DFT results

With HSE06, we obtain for Na2ScSbS4 [P2/m] (cell parameters taken from Na2ScSbSe4) a computed band gap of 2.1 eV.
Calculations on LaTiTaO6 (lanthanum titanium tantalum oxide) [P-31c] with PET-OMAD-S (machine-learned potential) yield a volume of 14 Å³ per atom.
Calculations on Ag2Te2Se [C2/m] (under +2.4% shear between [100] and [010]) with PBEsol (remark: without LO-TO splitting) yield a highest zone-center phonon of 168 cm⁻¹.
Calculations on Ga4AlN4As [I-4m2] (under 20 GPa pressure) with r2SCAN+SOC yield a volume of 12 Å³ per atom.
With PBEsol, we obtain for Hg4Zn3Se2Te5 [R3m] a lowest optical phonon at the zone centre (negative if imaginary) of 15.27 cm⁻¹.
With PET-OMAD-S (machine-learned potential), we obtain for half-Heusler NbIrSn a shear modulus (Hill average) of 60.62 GPa, a Young's modulus (Hill average) of 163.5 GPa, an elastic constant C11 of 255.4 GPa, an elastic constant C12 of 141.6 GPa, an elastic constant C44 of 63.22 GPa and a Poisson's ratio (Hill average) of 0.348.
Calculations on CsInH4 (cesium indium hydride) [F-43m] with SCAN0 yield a computed band gap of 6.1 eV.
With HSE06, we obtain for the Nb-Zr-W compound NbZrW [Imma] (cell parameters taken from NbVW) a density of states within about 0.2 eV of the Fermi level of 0.590 states/eV per atom.